BEEF-vdW on rescaled rev-vdW-DF2 geometries gives Si in place of one Rh atom 0.5 Å below the Si-terminated MnP-type RhSi(011) surface (lattice parameters b < a < c, Si moves off the lattice site on relaxation) (remark: the same calculation in rev-vdW-DF2 missed its lab check on pure metals) a substitution energy (Si taken from solid Si, Rh returned to solid Rh) of 2.00 eV.

rev-vdW-DF2 gives C in place of one Ru atom 3.0 Å below the Ru(10-10) surface (C relaxes off the site) (remark: this method missed its lab check on pure metals) a substitution energy (C taken from gaseous CH4 minus 2 H2, Ru returned to solid Ru) of 4.43 eV and a segregation energy (from the like site 4.6 Å deep, negative if this site is favored) of -0.13 eV.

BEEF-vdW on rescaled rev-vdW-DF2 geometries gives Ta(110) with one Ta atom 2.2 Å below the surface replaced by Co (remark: the same calculation in rev-vdW-DF2 missed its lab check on pure metals; its moment differs between functionals, so its structure may too) a substitution energy (Co taken from ferromagnetic solid Co, Ta returned to solid Ta) of 0.28 eV.

BEEF-vdW on rescaled rev-vdW-DF2 geometries gives one silver atom incorporated on the nickel sublattice of NiAl at 2.1 Å below the Al/Ni-terminated (110) face (remark: the same calculation in rev-vdW-DF2 missed its lab check on pure metals) a substitution energy (Ag taken from solid Ag, Ni returned to ferromagnetic solid Ni) of 1.71 eV and a segregation energy (from the like site 4.2 Å deep, negative if this site is favored) of -0.18 eV.

BEEF-vdW on rescaled rev-vdW-DF2 geometries gives Si in place of one W atom 5.1 Å below the Si-terminated tetragonal WSi2(112) surface (remark: the same calculation in rev-vdW-DF2 missed its lab check on pure metals) a substitution energy (Si taken from solid Si, W returned to solid W) of 3.62 eV.

rev-vdW-DF2 predicts that substitutional Ti at a top-layer Si site of Ni/Si-terminated NiSi(010) (lattice parameters b < a < c) (remark: this method missed its lab check on pure metals) has a substitution energy (Ti taken from solid Ti, Si returned to solid Si) of 0.21 eV and a segregation energy (from the like site 5.0 Å deep, negative if this site is favored) of -0.53 eV.

rev-vdW-DF2 predicts that the Si-terminated TaSi2(10-12) surface with one Si atom at 4.2 Å depth replaced by Ga (remark: this method missed its lab check on pure metals) has a substitution energy (Ga taken from gaseous GaH3 minus 3/2 H2, Si returned to solid Si) of -0.98 eV.

BEEF-vdW on rescaled rev-vdW-DF2 geometries gives Si in place of one Rh atom 1.2 Å below the Rh(110) surface (remark: the same calculation in rev-vdW-DF2 missed its lab check on pure metals) a substitution energy (Si taken from solid Si, Rh returned to solid Rh) of -1.72 eV and a segregation energy (from the like site 5.2 Å deep, negative if this site is favored) of -0.37 eV.

rev-vdW-DF2 predicts that Cu in place of one Nb atom in the top plane of the Nb(110) surface (remark: this method missed its lab check on pure metals) has a substitution energy (Cu taken from solid Cu, Nb returned to solid Nb) of 0.02 eV and a segregation energy (from the like site 4.6 Å deep, negative if this site is favored) of -0.36 eV.

RPBE on rescaled rev-vdW-DF2 geometries predicts that O in place of one Si atom in the top plane of the Si/Ti-terminated C54-TiSi2(131) surface (axis convention a < b < c, O relaxes away from the substitutional site) (remark: the same calculation in rev-vdW-DF2 missed its lab check on pure metals) has a substitution energy (O taken from gaseous H2O minus H2, Si returned to solid Si) of -1.08 eV and a segregation energy (from the like site 4.6 Å deep, negative if this site is favored) of -3.21 eV.

r²SCAN+rVV10 on rescaled rev-vdW-DF2 geometries gives a substitutional cobalt impurity on a host site 2.2 Å below the stepped (211) face of iridium (remark: the same calculation in rev-vdW-DF2 missed its lab check on pure metals) a substitution energy (Co taken from ferromagnetic solid Co, Ir returned to solid Ir) of -0.23 eV and a segregation energy (from the like site 4.6 Å deep, negative if this site is favored) of -0.37 eV.

RPBE on rescaled rev-vdW-DF2 geometries predicts that Mo(100) with one Mo atom 3.0 Å below the surface replaced by S (remark: the same calculation in rev-vdW-DF2 missed its lab check on pure metals) has a substitution energy (S taken from gaseous H2S minus H2, Mo returned to solid Mo) of 1.42 eV and a segregation energy (from the like site 4.6 Å deep, negative if this site is favored) of -0.77 eV.

r²SCAN+rVV10 on rescaled rev-vdW-DF2 geometries gives the Al-terminated RuAl(100) surface with one Al atom at 5.8 Å depth replaced by Ge (remark: the same calculation in rev-vdW-DF2 missed its lab check on pure metals) a substitution energy (Ge taken from solid Ge, Al returned to solid Al) of 0.47 eV.

r²SCAN+rVV10 on rescaled rev-vdW-DF2 geometries predicts that the Si-terminated Mo3Si(110) surface with one Si atom at 3.2 Å depth replaced by Br (remark: the same calculation in rev-vdW-DF2 missed its lab check on pure metals) has a substitution energy (Br taken from gaseous HBr minus ½ H2, Si returned to solid Si) of 5.67 eV.

BEEF-vdW on rescaled rev-vdW-DF2 geometries gives one copper atom incorporated on the cobalt sublattice of CoSi at 4.3 Å below the Co/Si-terminated (100) face (remark: the same calculation in rev-vdW-DF2 missed its lab check on pure metals; the clean slab may be magnetic) a substitution energy (Cu taken from solid Cu, Co returned to ferromagnetic solid Co) of 1.28 eV.

r²SCAN+rVV10 on rescaled rev-vdW-DF2 geometries gives Pt in place of one Ta atom 1.3 Å below the Al-terminated Al3Ta(110) surface (remark: the same calculation in rev-vdW-DF2 missed its lab check on pure metals) a substitution energy (Pt taken from solid Pt, Ta returned to solid Ta) of -0.01 eV and a segregation energy (from the like site 4.0 Å deep, negative if this site is favored) of 0.04 eV.

rev-vdW-DF2 predicts that Mn in place of one Cu atom 2.5 Å below the Cu(110) surface (remark: this method missed its lab check on pure metals) has a substitution energy (Mn taken from a free Mn atom, Cu returned to solid Cu) of -3.47 eV and a segregation energy (from the like site 3.7 Å deep, negative if this site is favored) of -0.10 eV.

BEEF-vdW on rescaled rev-vdW-DF2 geometries gives the (112) slab of tetragonal MoSi2 with one Hf atom substituted at the Mo site 5.0 Å below its Si-terminated surface (remark: the same calculation in rev-vdW-DF2 missed its lab check on pure metals) a substitution energy (Hf taken from solid Hf, Mo returned to solid Mo) of 1.22 eV.

BEEF-vdW on rescaled rev-vdW-DF2 geometries gives a substitutional S atom in the top layer of W(100) (off-site relaxation of S) (remark: the same calculation in rev-vdW-DF2 missed its lab check on pure metals; metastable, as the impurity lies over 1 eV lower away from the site) a substitution energy (S taken from gaseous H2S minus H2, W returned to solid W) of -1.84 eV and a segregation energy (from the like site 4.6 Å deep, negative if this site is favored) of -4.87 eV.

RPBE on rescaled rev-vdW-DF2 geometries predicts that Ti(0001) with one Ti atom 2.2 Å below the surface replaced by I (remark: the same calculation in rev-vdW-DF2 missed its lab check on pure metals; magnetic, but relaxed without spin) has a substitution energy (I taken from gaseous HI minus ½ H2, Ti returned to solid Ti) of 1.66 eV.

RPBE on rescaled rev-vdW-DF2 geometries gives one silver atom incorporated on the silicon sublattice in the outermost plane of the silicon-terminated (111) face of NiSi2 (remark: the same calculation in rev-vdW-DF2 missed its lab check on pure metals) a substitution energy (Ag taken from solid Ag, Si returned to solid Si) of 0.52 eV and a segregation energy (from the like site 4.6 Å deep, negative if this site is favored) of -0.13 eV.

BEEF-vdW on rescaled rev-vdW-DF2 geometries gives the Si-terminated NbSi2(10-12) surface with one Si atom at 1.9 Å depth replaced by Zn (remark: the same calculation in rev-vdW-DF2 missed its lab check on pure metals) a substitution energy (Zn taken from solid Zn, Si returned to solid Si) of 1.43 eV and a segregation energy (from the like site 4.1 Å deep, negative if this site is favored) of 0.23 eV.

rev-vdW-DF2 predicts that one phosphorus atom replacing a host atom 1.7 Å beneath the (100) face of ferromagnetic nickel (remark: this method missed its lab check on pure metals) has a substitution energy (P taken from gaseous PH3 minus 3/2 H2, Ni returned to ferromagnetic solid Ni) of -1.28 eV and a segregation energy (from the like site 5.2 Å deep, negative if this site is favored) of 0.03 eV.

RPBE on r²SCAN geometries predicts that substitutional La on the Ta site in amorphous Ta4N5 (sample mean, one value per site) (remark: not checked against measurements; a learned potential made the glass) has a substitution energy (against bulk La and bulk Ta) of 0.08 eV.